amorphous Al₂O₃ with 7.2×10¹⁴ OH/cm², reaction O-H* + MoOF4 → O-MoOF3* + HF at a full inhibitor layer of acetylacetone (enol) (bound by Hacac + OH* → C5H7O2* + H2O; 3.6 per nm²), less one molecule per cell,, 1.11 nm² cell; r2SCAN+rVV10 (remark: not checked against measurements; one patch of a glass that a learned potential made; the slab has a lower form); reaction energy to the adsorbed products, relative to the separated reactants: -1.42 eV; net reaction energy with reactants and products at infinite separation: -0.94 eV
the gas-phase dissociative electron attachment e⁻ + Se(vinyl)Cl → Se(vinyl) + Cl⁻; r2SCAN-D4//ωB97X-D3(BJ) (remark: not checked against measurements); thermochemical threshold at 0 K: -1.03 eV
AlN, O_N, charge -1, O relaxed off the site, no free-carrier scattering, 1e20 defects/cm³, averaged over directions; r2SCAN + T-matrix and Boltzmann transport (remark: this method missed its lab check on dopants that give free carriers; the defect's scattering is probably a little low); lattice thermal conductivity at 300 K with a boundary scattering length of 20 nm: 28.1 W/m·K; lattice thermal conductivity at 300 K with a boundary scattering length of 100 nm: 57.1 W/m·K; lattice thermal conductivity at 300 K with a boundary scattering length of 1000 nm: 86.3 W/m·K
PH₃ adsorption on Ge(100)-2×1 with a single H on each atom of every dimer, coverage 0.78 per nm², intact; rev-vdW-DF2//r2SCAN+rVV10 (remark: not checked against measurements); binding energy to the surface (negative if bound): -0.21 eV
fluorinated (110) face of rutile-phase SnO₂ carrying 9.3 fluorine atoms per square nanometer, ligand transfer F* + BCl3 → Cl* + BFCl2, which hands Cl to a top Sn atom (originally bonded to 5 O and 1 F), 1.29 nm² cell; r2SCAN+rVV10 (remark: its electronic state is in doubt; sensitive to the slab's thickness); Bader charge on the reacting Sn atom in the transition state: 2.61 e; Bader charge on the reacting F atom in the transition state: -0.82 e; Bader charge on the reacting B atom in the transition state: 2.18 e; Bader charge on the reacting Cl atom in the transition state: -0.66 e
wet chemical oxidation of the Si-Si bond of SiH₂(OH)-SiH₃ (Si cluster model) with aqueous H₂O₂, 3 further explicit waters, etchant at 1 mol/L, multistep oxidation; PBE0-D3(BJ)/SMD//B3LYP-D4 (remark: this method missed its lab check); Gibbs free energy of the product complex relative to the separated reactants at 25 °C: -499.2 kJ/mol
bare Ru(0001) surface, N atom (bonded to H and 2 Si) of intact adsorbed SiMe3(NHSiMe3), coverage 0.99 per nm²; RPBE ΔSCF on r2SCAN+rVV10 geometries (remark: not checked against measurements; at best metastable, as a reacted form is lower); core-level N 1s binding-energy shift (relative to N bonded to H and 2 Si in gaseous SiMe3(NHSiMe3), after adding the adsorbate-free surface's work function): -0.75 eV
near-interface V_O, monoclinic HfO₂(001) on amorphous SiO₂, 0.2 Å into the monoclinic HfO2 from interface 1, total charge 0, reaction: the O vacancy + H2 → 2 H on its cations; r2SCAN (remark: one path at one site in one model; only H's modes are counted; not checked against measurements); change in forward barrier height due to zero-point energy, for hydrogen: 0.055 eV; ZPE(TS) − ZPE(initial state), D isotope: 0.039 eV; ZPVE correction to the reverse reaction barrier with H: -0.062 eV; ZPE correction to the reverse activation energy (D): -0.044 eV; reaction-energy shift from zero-point motion for ¹H: 0.117 eV; zero-point vibrational energy (ZPVE) correction to the energy of reaction, deuterium case: 0.083 eV
PSG with a 1:8 P:Si atomic ratio (modeled as Si₃₂P₄O₇₄), one HF molecule, at one cell's bottleneck, centred 2.12 Å from the nearest atom of the undisturbed glass, closest contact H to O 1.96 Å, at the transition state; r2SCAN+rVV10 (remark: the glass is a bond-switching model; a lower path may be missing); net charge of the molecule from Bader analysis: -0.03 e; molecular bond distance d_mol: 0.944 angstrom; largest atomic displacement u_max (glass atoms only): 0.49 angstrom; ΔE_strain of the amorphous host: 0.26 eV
the reaction CCHCHCHC* → CHCHCHC* + C* on Si-terminated hexagonal MoSi2(10-11); harmonic transition-state theory on RPBE//rev-vdW-DF2 (remark: the saddle has no imaginary mode on a rigid slab; the surface itself rearranges; the barrier may be too low, as DFT didn't follow the whole path); base-10 logarithm of the forward reaction rate constant in s⁻¹ at 200 °C: -9.0; base-10 logarithm of the forward reaction rate constant in s⁻¹ at 300 °C: -5.3; base-10 logarithm of the forward reaction rate constant in s⁻¹ at 400 °C: -2.6; log10 of the reverse reaction rate per site in s⁻¹ at unit coverages and 300 °C: -1.1
free-standing (010) slab of monoclinic (P21/c) Hf₀.₅Zr₀.₅O₂ with 6 cation layers, Hf and Zr in alternate planes, with 2 × (O added as a peroxide) on each face per 27 Å² cell; HSE06 on r2SCAN+rVV10 geometries (remark: not checked against measurements; the k-mesh can miss a band edge); electron affinity E_vac − E_C (bulk E_C, avg. of both faces): 3.62 eV
amorphous 2:1:3 indium-gallium-zinc oxide, O atom (bonded to 2 In and 1 Zn; to 3 In and 1 Zn without the defect; 3.04 Å from the defect) at an O vacancy holding one H (charge +1; as H on metal; the missing O was bonded to 1 In and 2 Zn; nearest metals Zn at 2.0 Å, Zn at 2.2 Å, In at 2.5 Å, Zn at 3.0 Å and In at 3.1 Å); LAK on r2SCAN geometries (remark: such values missed their lab check; a learned potential made the glass); C_Q(¹⁷O): 5.12 MHz